r2SCAN+rVV10 gives the reaction Br* + H* → HBr(g) (recombinative desorption) at the two atoms of the upper terrace's last dimer (Si-Br and Si-H) on Si(001)-(2×1) with SB steps having rebonded edges and H passivation away from the reaction site (4.73 nm² cell) (remark: not checked against measurements; a structure isn't fully relaxed) a net reaction energy to the desorbed, separated products of 3.01 eV.
optB88-vdW//rev-vdW-DF2 predicts that the reaction N2* → 2 N* on Al-terminated D023-ZrAl3(110) (remark: not checked against measurements) has a ΔE$_{r}$ (each adsorbed species calculated separately) of -2.22 eV.
r2SCAN on r2SCAN+rVV10 geometries gives the reaction In-O + H2S → In-SH + H-O of one molecule with one In-O bond in amorphous In2O3 (at one 2.14 Å bond picked as typical, with the attacked In bonded to 6 O, and the leaving O to 3 In at angles of 100° and 118° to the bond) (remark: the same calculation in r2SCAN+rVV10 missed its lab check on reaction energies; a learned potential made the glass; other bonds change too; the search is unsure in glasses with a metal; the molecule falls apart with no barrier; the attacked bond doesn't fully break) a ΔE$_{rxn}$ (vs. free molecule + empty glass, negative = favourable) of 2.93 eV.
RPBE//rev-vdW-DF2 gives the reaction Ir(MeCp)(cod)* + H* → Ir(cod)* + MeCpH* on Ir(100) (MeCpH: 1-methylcyclopentadiene, cod: 1,5-cyclooctadiene) (remark: this method puts whole depositions too far uphill) a ΔE$_{r}$ (each adsorbed species calculated separately) of -2.68 eV.
r2SCAN+rVV10 gives the etch step F2(g) → F (on a further H) + F (on the site's neighbour Si), with the surface's C-Si and C-H parted, which frees HF (the first reaction of F2 near the C-Si back bond of (*Si)3CH) on 4H-SiC(000-1), with one H on each top C atom (0.98 nm² cell) (remark: not checked against measurements; on the hexagonally stacked one of this polytype's two terraces; the path was followed in a higher electronic state) a reaction energy from separated reactants to product of -3.24 eV.
RPBE//rev-vdW-DF2 gives SiClI$_{2}$* → SiClI* + I* on the Ni/Si-terminated NiSi(010) surface (lattice parameters b < a < c) (remark: not checked against measurements) a ΔE$_{r}$ (each adsorbed species calculated separately) of -0.87 eV.
optB88-vdW//rev-vdW-DF2 gives Co(tmeda)Cl$_{2}$* + H* → Co(tmeda)Cl* + HCl* over Co(0001) (tmeda: tetramethylethylenediamine) (remark: this method puts whole depositions too far uphill; a bond is so stretched that an adsorbate may be little more than its pieces; a pose with a barely broken bond is lower) a ΔE$_{r}$ (each adsorbed species calculated separately) of 1.73 eV.
rev-vdW-DF2//r2SCAN+rVV10 gives the etch step (*N)2(*NH)SiF + HF(g) + HF(g) → (*N)2SiF2···*NH2 + HF(g) (HF adding across the Si-N back bond (to *NH), with a second HF as the proton's relay) on β-Si3N4(0001) with 6.0 NH2 and 6.0 NH per nm² (1.50 nm² cell) (remark: not checked against measurements) an E$_{rxn}$, isolated reactants to isolated products of 0.16 eV, a reaction energy from the separated reactants to the adsorbed products, before desorption of -0.54 eV and a product desorption energy of 0.70 eV.
r2SCAN+rVV10 predicts that the reaction Ge-Se + H2 → Ge-H + H-Se of one molecule with one Ge-Se bond in GeSe glass (mean over 3 typical bonds) (remark: this method missed its lab check on reaction energies; a learned potential made the glass; many such bonds gave no path; at some sites the attacked bond doesn't fully break; at some sites it includes a lasting rearrangement of the glass) has a ΔE$_{rxn}$ (vs. free molecule + empty glass, negative = favourable) of 1.19 eV.
RPBE//rev-vdW-DF2 predicts that the reaction CH3CHCH2* → CH3CHCH* + H* on Al-terminated NiAl(100) (remark: not checked against measurements) has a ΔE$_{r}$ (each adsorbed species calculated separately) of 0.25 eV.
rev-vdW-DF2 on r2SCAN+rVV10 geometries predicts that the reaction Si-H + H2 → Si-H + H2 of one molecule with one Si-H bond in hydrogenated amorphous silicon carbonitride (SiCN:H) with 21% H (modelled as Si46N32C26H28) (mean over 3 typical bonds) (remark: the same calculation in r2SCAN+rVV10 missed its lab check on reaction energies; the glass is a bond-switching model; this glass's gap and easiest reactions may be those of defects; an exchange, so it measures only a rearrangement of the glass) has a ΔE$_{rxn}$ (vs. free molecule + empty glass, by-product removed to the gas phase, negative = favourable) of 0.00 eV.
PBE0-D3(BJ) on r2SCAN+rVV10 geometries predicts that the reaction Al-O + HCl → Al-Cl + H-O of one molecule with one Al-O bond in LaAlO$_{3}$ glass (at one 1.73 Å bond picked as typical, with the attacked Al bonded to 4 O, and the leaving O to 2 Al and 2 La at angles of 84°, 118° and 131° to the bond) (remark: the same calculation in r2SCAN+rVV10 missed its lab check on reaction energies; a learned potential made the glass; other bonds change too; the search is unsure in glasses with a metal; the molecule falls apart with no barrier; the attacked bond doesn't fully break; includes a lasting rearrangement of the glass) has a ΔE$_{rxn}$ (vs. free molecule + empty glass, negative = favourable) of 0.40 eV.
optB88-vdW//rev-vdW-DF2 gives the Ti(C$_{6}$H$_{6}$)* → Ti* + C$_{6}$H$_{6}$* step on nitrogen/titanium-terminated TiN(100) (remark: this method puts whole depositions too far uphill) a ΔE$_{r}$ (each adsorbed species calculated separately) of 1.58 eV.
optB88-vdW//rev-vdW-DF2 predicts that Ti(N(CH$_{3}$)$_{2}$)3* → Ti(N(CH$_{3}$)$_{2}$)2* + N(CH$_{3}$)$_{2}$* on the Si/Ti-terminated Ti$_{5}$Si$_{3}$(0001) surface (remark: this method puts whole depositions too far uphill; the program warned about an electronic state) has a ΔE$_{r}$ (each adsorbed species calculated separately) of -0.23 eV.
optB88-vdW//rev-vdW-DF2 predicts that the reaction AlI* + H* → Al* + HI* on Al/Cu-terminated η2-CuAl(001) (axes b < c < a) (remark: this method puts whole depositions too far uphill) has a ΔE$_{r}$ (each adsorbed species calculated separately) of 1.66 eV.
HSE06-D3(BJ)//r2SCAN+rVV10 gives the etch step (*P)2(*PCl)GaCl → the surface without it + GaCl(g) (GaCl leaving; once the site has reacted with 1 Cl2) on bare GaP(110) (1.25 nm² cell) (remark: not checked against measurements; it's only for a move to another site) a reaction energy with the products still adsorbed of 1.99 eV.